{"formula": "reaction Ti(N(CH3)2)3Cp(g) + 2 SiH4(g) → TiSi2(s) + CpH(g) + 3 CH3NCH2(g) + 5 H2(g)", "xc": "RPBE//rev-vdW-DF2", "remark": "this method missed its lab check, putting depositions too far uphill", "ΔE_elec of reaction [eV]": 3.06, "Δ_rG at 200 °C, p_i = 1 bar for every gas [eV]": -1.38, "Δ_rG at 300 °C, p_i = 1 bar for every gas [eV]": -2.18, "Δ_rG at 400 °C, p_i = 1 bar for every gas [eV]": -2.99}
{"formula": "the reaction WCl5(g) + 5/2 H2O(g) → W(s) + 5/4 O2(g) + 5 HCl(g)", "xc": "RPBE//rev-vdW-DF2", "remark": "this method missed its lab check, putting depositions too far uphill", "ΔE_elec of reaction [eV]": 6.44, "Δ_rG at 200 °C, p_i = 1 bar for every gas [eV]": 4.34, "Δ_rG at 300 °C, p_i = 1 bar for every gas [eV]": 4.00, "Δ_rG at 400 °C, p_i = 1 bar for every gas [eV]": 3.66}
{"formula": "reaction 2 Ni(iPr-dad)2(g) + 3 Al(CH3)3(g) → Ni2Al3(s) + 11 CH3CCH(g) + 8 HCN(g) + 39/2 H2(g)", "case": "iPr-dad: 1,4-diisopropyl-1,4-diazabutadiene", "xc": "rev-vdW-DF2", "remark": "this method missed its lab check, putting depositions too far uphill", "ΔE_elec of reaction [eV]": 38.21, "Δ_rG at 200 °C, p_i = 1 bar for every gas [eV]": 10.03, "Δ_rG at 300 °C, p_i = 1 bar for every gas [eV]": 5.25, "Δ_rG at 400 °C, p_i = 1 bar for every gas [eV]": 0.44}
{"formula": "the reaction 3 MoO2Cl2(g) + 4 N2H4(g) → Mo(s) + 2 MoOCl3(g) + 4 H2(g) + 4 N2(g) + 4 H2O(g)", "xc": "RPBE//rev-vdW-DF2", "remark": "this method missed its lab check, putting depositions too far uphill", "ΔE_elec of reaction [eV]": -0.67, "Δ_rG at 200 °C, p_i = 1 bar for every gas [eV]": -6.55, "Δ_rG at 300 °C, p_i = 1 bar for every gas [eV]": -7.52, "Δ_rG at 400 °C, p_i = 1 bar for every gas [eV]": -8.51}
{"formula": "reaction ZrCpCl3(g) + 35/2 Al(CH3)3(g) → ZrAl3(s) + 23/2 AlCp(g) + 3 AlCl(g) + 105/2 H2(g)", "xc": "RPBE//rev-vdW-DF2", "remark": "this method missed its lab check, putting depositions too far uphill", "ΔE_elec of reaction [eV]": 44.11, "Δ_rG at 200 °C, p_i = 1 bar for every gas [eV]": 14.18, "Δ_rG at 300 °C, p_i = 1 bar for every gas [eV]": 9.67, "Δ_rG at 400 °C, p_i = 1 bar for every gas [eV]": 5.09}
{"formula": "reaction CoCp(CO)2(g) + 6 O2(g) → Co(s) + 7 CO2(g) + 5/2 H2(g)", "xc": "r2SCAN+rVV10//rev-vdW-DF2", "remark": "this method missed its lab check, putting depositions too far uphill", "ΔE_elec of reaction [eV]": -24.76, "Δ_rG at 200 °C, p_i = 1 bar for every gas [eV]": -26.11, "Δ_rG at 300 °C, p_i = 1 bar for every gas [eV]": -26.34, "Δ_rG at 400 °C, p_i = 1 bar for every gas [eV]": -26.58}
{"formula": "reaction HfCl4(g) + 5/2 Si2Cl6(g) + 3/2 H2(g) → HfSi(s) + 4 SiCl4(g) + 3 HCl(g)", "xc": "optB88-vdW//rev-vdW-DF2", "remark": "this method missed its lab check, putting depositions too far uphill", "ΔE_elec of reaction [eV]": 3.44, "Δ_rG at 200 °C, p_i = 1 bar for every gas [eV]": 2.34, "Δ_rG at 300 °C, p_i = 1 bar for every gas [eV]": 2.13, "Δ_rG at 400 °C, p_i = 1 bar for every gas [eV]": 1.92}
{"formula": "reaction Ni(tmeda)Cl2(g) + 3 SiH3N(CH3)2(g) → NiSi2(s) + tmeda(g) + 3 CH3NCH2(g) + SiCl2(g) + 6 H2(g)", "case": "tmeda: tetramethylethylenediamine", "xc": "optB88-vdW//rev-vdW-DF2", "remark": "this method missed its lab check, putting depositions too far uphill", "ΔE_elec of reaction [eV]": 3.88, "Δ_rG at 200 °C, p_i = 1 bar for every gas [eV]": -1.37, "Δ_rG at 300 °C, p_i = 1 bar for every gas [eV]": -2.29, "Δ_rG at 400 °C, p_i = 1 bar for every gas [eV]": -3.22}
{"formula": "the reaction 5 Ni(CH2CHCH2)Cp(g) + 13 Al(C2H5)3(g) → Ni5Al3(s) + 5 Al(C2H5)2Cp(g) + 5 Al(CH2CHCH2)(C2H5)2(g) + 19 C2H4(g) + 19/2 H2(g)", "xc": "RPBE//rev-vdW-DF2", "remark": "this method missed its lab check, putting depositions too far uphill", "ΔE_elec of reaction [eV]": 7.53, "Δ_rG at 200 °C, p_i = 1 bar for every gas [eV]": -7.20, "Δ_rG at 300 °C, p_i = 1 bar for every gas [eV]": -9.78, "Δ_rG at 400 °C, p_i = 1 bar for every gas [eV]": -12.32}
{"formula": "reaction Zr(CH3O)(MeCp)2(CH3)(g) + 3 SiH2I2(g) → ZrSi2(s) + MeCpH(g) + cyclo[C(CH2)CHCHCHCH](g) + SiI4(g) + 1/2 C2H4(g) + HCHO(g) + 3 H2(g) + 2 HI(g)", "case": "MeCpH: 1-methylcyclopentadiene", "xc": "r2SCAN+rVV10//rev-vdW-DF2", "remark": "this method missed its lab check, putting depositions too far uphill", "ΔE_elec of reaction [eV]": 6.41, "Δ_rG at 200 °C, p_i = 1 bar for every gas [eV]": 2.60, "Δ_rG at 300 °C, p_i = 1 bar for every gas [eV]": 1.92, "Δ_rG at 400 °C, p_i = 1 bar for every gas [eV]": 1.24}
{"formula": "the reaction 5 Ti(CH3)2Cp2(g) + 6 SiH3Cl(g) → Ti5Si3(s) + 10 CpH(g) + 3 SiH2Cl2(g) + 5 C2H4(g) + 6 H2(g)", "xc": "r2SCAN+rVV10//rev-vdW-DF2", "remark": "this method missed its lab check, putting depositions too far uphill", "ΔE_elec of reaction [eV]": 9.56, "Δ_rG at 200 °C, p_i = 1 bar for every gas [eV]": 0.04, "Δ_rG at 300 °C, p_i = 1 bar for every gas [eV]": -1.79, "Δ_rG at 400 °C, p_i = 1 bar for every gas [eV]": -3.58}
{"formula": "reaction 3 Hf(N(CH3)2)3Cp(g) + 4 NH3(g) → Hf3N4(s) + 3 CpH(g) + 9/2 C2H4(g) + 9 HCN(g) + 18 H2(g)", "xc": "optB88-vdW//rev-vdW-DF2", "remark": "this method missed its lab check, putting depositions too far uphill", "ΔE_elec of reaction [eV]": 20.77, "Δ_rG at 200 °C, p_i = 1 bar for every gas [eV]": -1.80, "Δ_rG at 300 °C, p_i = 1 bar for every gas [eV]": -5.50, "Δ_rG at 400 °C, p_i = 1 bar for every gas [eV]": -9.22}
{"formula": "reaction Co(Me-amd)2(g) + Si2H6(g) → CoSi2(s) + 2 CH3CHNCH3(g) + 2 HCN(g) + 4 H2(g)", "case": "Me-amd: N,N'-dimethylacetamidinate", "xc": "optB88-vdW//rev-vdW-DF2", "remark": "this method missed its lab check, putting depositions too far uphill", "ΔE_elec of reaction [eV]": 1.05, "Δ_rG at 200 °C, p_i = 1 bar for every gas [eV]": -3.12, "Δ_rG at 300 °C, p_i = 1 bar for every gas [eV]": -3.87, "Δ_rG at 400 °C, p_i = 1 bar for every gas [eV]": -4.61}
{"formula": "reaction Ru(EtCp)(dmpd)(g) + 15 O2(g) → Ru(s) + 14 CO2(g) + 8 H2(g) + 2 H2O(g)", "case": "dmpd: 2,4-dimethylpentadienyl", "xc": "r2SCAN+rVV10//rev-vdW-DF2", "remark": "this method missed its lab check, putting depositions too far uphill", "ΔE_elec of reaction [eV]": -57.77, "Δ_rG at 200 °C, p_i = 1 bar for every gas [eV]": -63.23, "Δ_rG at 300 °C, p_i = 1 bar for every gas [eV]": -64.14, "Δ_rG at 400 °C, p_i = 1 bar for every gas [eV]": -65.09}
{"formula": "the reaction Ti(CH3CH(CH3)O)4(g) + 7/2 N2H4(g) → TiN(s) + 4 CH3C(CH3)O(g) + 6 NH3(g)", "xc": "r2SCAN+rVV10//rev-vdW-DF2", "remark": "this method missed its lab check, putting depositions too far uphill", "ΔE_elec of reaction [eV]": -2.40, "Δ_rG at 200 °C, p_i = 1 bar for every gas [eV]": -7.15, "Δ_rG at 300 °C, p_i = 1 bar for every gas [eV]": -8.03, "Δ_rG at 400 °C, p_i = 1 bar for every gas [eV]": -8.90}
{"formula": "reaction 28/5 CuAl(s) + [CuCl]4(g) → 16/15 Cu9Al4(s) + 4/3 AlCl3(s)", "xc": "optB88-vdW//rev-vdW-DF2", "remark": "this method missed its lab check, putting depositions too far uphill", "ΔE_elec of reaction [eV]": -6.84, "Δ_rG at 200 °C, p_i = 1 bar for every gas [eV]": -5.56, "Δ_rG at 300 °C, p_i = 1 bar for every gas [eV]": -5.31, "Δ_rG at 400 °C, p_i = 1 bar for every gas [eV]": -5.07}
{"formula": "reaction Ru(acac)2(CO)2(g) + 4 Al(CH3)2Cl(g) + 2 H2(g) → RuAl2(s) + 2 Al(CH3)Cl2(g) + CH3CCC(CH3)O(g) + CH3CHO(g) + CH3CCH(g) + 2 CO(g) + 6 CH3(g) + 2 H2O(g)", "case": "acac: acetylacetonate", "xc": "optB88-vdW//rev-vdW-DF2", "remark": "this method missed its lab check, putting depositions too far uphill", "ΔE_elec of reaction [eV]": 15.17, "Δ_rG at 200 °C, p_i = 1 bar for every gas [eV]": 8.65, "Δ_rG at 300 °C, p_i = 1 bar for every gas [eV]": 7.42, "Δ_rG at 400 °C, p_i = 1 bar for every gas [eV]": 6.21}
{"formula": "reaction MoCl5(g) + H2(g) + NH3(g) → MoN(s) + 5 HCl(g)", "xc": "rev-vdW-DF2", "remark": "this method missed its lab check, putting depositions too far uphill", "ΔE_elec of reaction [eV]": 0.37, "Δ_rG at 200 °C, p_i = 1 bar for every gas [eV]": -1.06, "Δ_rG at 300 °C, p_i = 1 bar for every gas [eV]": -1.30, "Δ_rG at 400 °C, p_i = 1 bar for every gas [eV]": -1.53}
{"formula": "reaction 3 HfN(s) + (CH3)3CNH2(g) → Hf3N4(s) + 5/4 C(s) + 11/4 CH4(g)", "xc": "r2SCAN+rVV10//rev-vdW-DF2", "remark": "not checked against measurements", "ΔE_elec of reaction [eV]": -1.83, "Δ_rG at 200 °C, p_i = 1 bar for every gas [eV]": -3.02, "Δ_rG at 300 °C, p_i = 1 bar for every gas [eV]": -3.22, "Δ_rG at 400 °C, p_i = 1 bar for every gas [eV]": -3.42}
{"formula": "reaction Ir(EtCp)(chd)(g) + 39/2 O3(g) → Ir(s) + C6H6(g) + 7 CO2(g) + 39/2 O2(g) + 11/2 H2O(g)", "case": "chd: 1,3-cyclohexadiene", "xc": "optB88-vdW//rev-vdW-DF2", "remark": "this method missed its lab check, putting depositions too far uphill", "ΔE_elec of reaction [eV]": -67.91, "Δ_rG at 200 °C, p_i = 1 bar for every gas [eV]": -76.36, "Δ_rG at 300 °C, p_i = 1 bar for every gas [eV]": -78.18, "Δ_rG at 400 °C, p_i = 1 bar for every gas [eV]": -79.95}
{"formula": "reaction Rh(acac)(CO)2(g) + 19/6 O3(g) → Rh(s) + 3 CO2(g) + 4 CO(g) + 7/2 H2O(g)", "case": "acac: acetylacetonate", "xc": "optB88-vdW//rev-vdW-DF2", "remark": "this method missed its lab check, putting depositions too far uphill", "ΔE_elec of reaction [eV]": -20.18, "Δ_rG at 200 °C, p_i = 1 bar for every gas [eV]": -24.71, "Δ_rG at 300 °C, p_i = 1 bar for every gas [eV]": -25.62, "Δ_rG at 400 °C, p_i = 1 bar for every gas [eV]": -26.52}
{"formula": "the reaction Ni(CH2CHCH2)2(g) + 3 Al(CH3)3(g) → NiAl(s) + 2 Al(CH2CHCH2)(CH3)2(g) + 5 CH3(g)", "xc": "rev-vdW-DF2", "remark": "this method missed its lab check, putting depositions too far uphill", "ΔE_elec of reaction [eV]": 6.85, "Δ_rG at 200 °C, p_i = 1 bar for every gas [eV]": 4.58, "Δ_rG at 300 °C, p_i = 1 bar for every gas [eV]": 4.19, "Δ_rG at 400 °C, p_i = 1 bar for every gas [eV]": 3.79}
{"formula": "the reaction MoOCl4(g) + 3 SiH4(g) → MoSi2(s) + SiCl4(g) + 5 H2(g) + H2O(g)", "xc": "r2SCAN+rVV10//rev-vdW-DF2", "remark": "this method missed its lab check, putting depositions too far uphill", "ΔE_elec of reaction [eV]": -4.48, "Δ_rG at 200 °C, p_i = 1 bar for every gas [eV]": -5.84, "Δ_rG at 300 °C, p_i = 1 bar for every gas [eV]": -6.12, "Δ_rG at 400 °C, p_i = 1 bar for every gas [eV]": -6.41}
{"formula": "reaction Cu(acac)2(g) + CH3CH2OH(g) → Cu(s) + 2 Hacac(g) + CH3CHO(g)", "case": "Hacac: acetylacetone (enol), acac: acetylacetonate", "xc": "rev-vdW-DF2", "remark": "this method missed its lab check, putting depositions too far uphill", "ΔE_elec of reaction [eV]": -0.39, "Δ_rG at 200 °C, p_i = 1 bar for every gas [eV]": -1.34, "Δ_rG at 300 °C, p_i = 1 bar for every gas [eV]": -1.50, "Δ_rG at 400 °C, p_i = 1 bar for every gas [eV]": -1.67}